Calculated properties

crystal; case; method; remark; energy relative to AcBbA BcCaB stacking [meV per unit cell]
a bilayer of α-In2Se3-type Al2Te3 (fourfold side down) on α-In2Se3-type Al2Te3 (fourfold side up) midway between AcBbA BcCaB and AcBbA CaAbC stacking; sites lettered from the bottom, anions in capitals; HSE06-D3(BJ) on r2SCAN+rVV10 geometries; "not checked against measurements; sensitive to the layer spacing, which this method didn't relax"; 31.39